First-principles data

| Formula | System | Functional | Remark | Result |
|---|---|---|---|---|
| non-crystalline Hf2Si2O5N2 | reaction Si-N + NH3 → Si-NH2 + H-N of one molecule with one Si-N bond, at one 1.72 Å bond picked as typical, with the attacked Si bonded to 2 O and 2 N, and the leaving N to 3 Si at angles of 109° and 128° to the bond, in the product | r²SCAN+rVV10 | a learned potential made the glass; other bonds change too; the attacked bond doesn't fully break | QTAIM charge of the attacked Si center 3.16 e; net atomic charge of the leaving N from Bader analysis -2.05 e; Bader charge on the N atom of the molecule -1.54 e; QTAIM charge of the transferred H atom 0.47 e |
| Si-rich a-SiN:H with 13 at.% H (Si52N56H16 model) | reaction Si-N + NH3 → Si-NH2 + H-N of one molecule with one Si-N bond, at one 1.71 Å bond picked as typical, with the attacked Si bonded to 1 H and 3 N, and the leaving N to 3 Si at angles of 115° and 118° to the bond, with the molecule beside it, before it reacts | r²SCAN+rVV10 | the glass is a bond-switching model; other bonds change too | QTAIM charge of the attacked Si center 3.00 e; net atomic charge of the leaving N from Bader analysis -2.34 e; Bader charge on the N atom of the molecule -1.35 e; QTAIM charge of the transferred H atom 0.44 e |
| non-crystalline Si4O5N2 | reaction Si-O + HF → Si-F + H-O of one molecule with one Si-O bond, molecule alongside, prior to cleavage of one 1.64 Å bond selected for a low saddle-point energy, between the attacked Si (bonded to 3 O, 1 N) and the leaving O (bonded to 2 Si, bond angle 94°) | r²SCAN+rVV10 | a learned potential made the glass | QTAIM charge of the attacked Si center 3.21 e; net atomic charge of the leaving O from Bader analysis -1.61 e; Bader charge on the F atom of the molecule -0.80 e; QTAIM charge of the transferred H atom 0.76 e |
| amorphous hydrogenated silicon carbonitride (a-SiCN:H) containing 39 at.% hydrogen (Si36N22C28H54 model) | reaction Si-N + HCl → Si-Cl + H-N of one molecule with one Si-N bond, at one 1.77 Å bond picked for a low transition state, with the attacked Si bonded to 2 N and 2 C, and the leaving N to 1 H and 2 Si at angles of 116° and 118° to the bond, before the molecule comes | r²SCAN+rVV10 | the glass is a bond-switching model | QTAIM charge of the attacked Si center 2.87 e; net atomic charge of the leaving N from Bader analysis -1.93 e |
| Si40O70 model of amorphous SiOₓ with x = 1.75 | reaction Si-O + NH3 → Si-NH2 + H-O of one molecule with one Si-O bond, final state, one representative site with initial d(Si–O) = 1.61 Å and ∠Si–O–Si = 142°, attacked Si neighbors 4 O, leaving O neighbors 2 Si | r²SCAN+rVV10 | the glass is a bond-switching model | QTAIM charge of the attacked Si center 3.22 e; net atomic charge of the leaving O from Bader analysis -1.49 e; Bader charge on the N atom of the molecule -1.65 e; QTAIM charge of the transferred H atom 0.67 e |
| OH-containing amorphous SiO2 (OH/Si molar ratio 1/6, cell composition Si36O75H6) | reaction Si-O + H2O → Si-OH + H-O of one molecule with one Si-O bond, final state, one representative site with initial d(Si–O) = 1.61 Å and ∠Si–O–Si = 171°, attacked Si neighbors 4 O, leaving O neighbors 2 Si | r²SCAN+rVV10 | the glass is a bond-switching model | QTAIM charge of the attacked Si center 3.26 e; net atomic charge of the leaving O from Bader analysis -1.46 e; Bader charge on the O atom of the molecule -1.44 e; QTAIM charge of the transferred H atom 0.66 e |
| methyl-terminated OSG (SiCOH) with Me/Si = 1.0 (Si22C22O33H66 cell) | reaction Si-O + HF → Si-F + H-O of one molecule with one Si-O bond, TS structure, for one Si–O bond (1.63 Å, Si–O–Si angle 132°) chosen for a low-lying TS, with 3 O and 1 C around the attacked Si and 2 Si around the leaving O | r²SCAN+rVV10 | the glass is a bond-switching model; the highest of 2 saddles; a higher saddle may lie on the way | QTAIM charge of the attacked Si center 3.15 e; net atomic charge of the leaving O from Bader analysis -1.57 e; Bader charge on the F atom of the molecule -0.82 e; QTAIM charge of the transferred H atom 0.69 e |
| SiOCN (amorphous, 11 at% H, model formula Si40O40N18C10H14) | reaction Si-C + H2O → Si-OH + H-C of one molecule with one Si-C bond, at one 1.98 Å bond picked for a low transition state and for a low product, with the attacked Si bonded to 2 O, 1 N and 1 C, and the leaving C to 2 H and 2 Si at angles of 97°, 109° and 140° to the bond, at the transition state | r²SCAN+rVV10 | the glass is a bond-switching model | QTAIM charge of the attacked Si center 3.09 e; net atomic charge of the leaving C from Bader analysis -1.22 e; Bader charge on the O atom of the molecule -1.43 e; QTAIM charge of the transferred H atom 0.68 e |
| densified a-SiO2 | reaction Si-O + HF → Si-F + H-O of one molecule with one Si-O bond, prior to exposure to the molecule, single site chosen for low TS energy: bond length 1.65 Å, attacked Si bound to 4 O, leaving O bound to 2 Si at 123° to the bond | r²SCAN+rVV10 | the glass is a bond-switching model | QTAIM charge of the attacked Si center 3.26 e; net atomic charge of the leaving O from Bader analysis -1.62 e |
| organosilicate glass (SiCOH) with one methyl group to three Si (modelled as Si30C10O55H30) | reaction Si-CH3 + H2 → Si-H + CH4 of one molecule with one Si-CH3 bond, at one 1.83 Å bond picked for a low transition state, with the attacked Si bonded to 3 O and 1 C, and the leaving C to 3 H and 1 Si at angles of 107°, 112° and 113° to the bond, with the molecule beside it, before it reacts | r²SCAN+rVV10 | the glass is a bond-switching model | QTAIM charge of the attacked Si center 3.16 e; net atomic charge of the leaving C from Bader analysis -0.76 e; QTAIM charge of the molecule's attacking H atom 0.00 e; QTAIM charge of the transferred H atom 0.00 e |
| porous low-k organosilicate glass (SiCOH) with two methyl groups per three Si atoms (simulated as Si27C18O45H54) | reaction Si-CH3 + H2 → Si-H + CH4 of one molecule with one Si-CH3 bond, at one 1.83 Å bond picked for a low product, with the attacked Si bonded to 3 O and 1 C, and the leaving C to 3 H and 1 Si at angles of 110°, 110° and 111° to the bond, before the molecule comes | r²SCAN+rVV10 | the glass is a bond-switching model | QTAIM charge of the attacked Si center 3.16 e; net atomic charge of the leaving C from Bader analysis -0.78 e |
| hydrogenated amorphous silicon nitride (SiN:H) with 20% H (modelled as Si44N62H26) | reaction Si-H + HBr → Si-Br + H2 of one molecule with one Si-H bond, at one 1.48 Å bond picked as typical, with the attacked Si bonded to 1 H and 3 N, and the leaving H to 1 Si, at the transition state | r²SCAN+rVV10 | the glass is a bond-switching model | QTAIM charge of the attacked Si center 2.86 e; net atomic charge of the leaving H from Bader analysis 0.08 e; Bader charge on the Br atom of the molecule -0.59 e; QTAIM charge of the transferred H atom -0.14 e |
| non-crystalline Si2N2O | reaction Si-N + H2 → Si-H + H-N of one molecule with one Si-N bond, after reaction at one 1.77 Å bond chosen for a low-lying TS, a site with 4 N neighbors on the attacked Si and 3 Si on the leaving N, at 120° and 132° to the bond | r²SCAN+rVV10 | a learned potential made the glass | QTAIM charge of the attacked Si center 2.99 e; net atomic charge of the leaving N from Bader analysis -1.95 e; QTAIM charge of the molecule's attacking H atom -0.68 e; QTAIM charge of the transferred H atom 0.41 e |
| Si44O66 model of amorphous SiOₓ with x = 1.5 | reaction Si-Si + H2O → Si-OH + H-Si of one molecule with one Si-Si bond, at one 2.42 Å bond picked for a low transition state and for a low product, with the attacked Si bonded to 2 O and 2 Si, and the leaving Si to 2 O and 2 Si at angles of 102°, 111° and 117° to the bond, before the molecule comes | r²SCAN+rVV10 | the glass is a bond-switching model | QTAIM charge of the attacked Si center 1.64 e; net atomic charge of the leaving Si from Bader analysis 1.68 e |
| organosilicate glass (SiCOH) with CH2 as a quarter of its bridges (modelled as Si32C16O48H32) | reaction Si-O + H2 → Si-H + H-O of one molecule with one Si-O bond, at one 1.63 Å bond picked as typical, with the attacked Si bonded to 4 O, and the leaving O to 2 Si at an angle of 128° to the bond, before the molecule comes | r²SCAN+rVV10 | the glass is a bond-switching model | QTAIM charge of the attacked Si center 3.26 e; net atomic charge of the leaving O from Bader analysis -1.64 e |
| fluorinated silicate glass (SiOF) containing 7 at.% F (Si36F8O68 cell) | reaction Si-F + HCl → Si-Cl + HF of one molecule with one Si-F bond, at one 1.58 Å bond picked as typical, with the attacked Si bonded to F at 1.58, O at 1.60, O at 1.60 and O at 1.62 Å, and the leaving F to 1 Si, at the transition state | r²SCAN+rVV10 | the glass is a bond-switching model | QTAIM charge of the attacked Si center 3.21 e; net atomic charge of the leaving F from Bader analysis -0.79 e; Bader charge on the Cl atom of the molecule -0.63 e; QTAIM charge of the transferred H atom 0.64 e |